Formula & Space group & System & Theory & Remark & Result \\
\hline
intermetallic Ta$_3$W$_4$Cr & P4/mmm & (110) face, 4.5 Å film & HSE06 & - & DOS near E$_F$ (about ±0.2 eV) 0.945 states/eV per atom \\
hafnium ruthenium germanide (HfRu$_2$Ge) & Fm-3m & - & MS1 & doubtful: it includes the strain energy of another functional's geometry & heat of formation -0.8 eV atom⁻¹ \\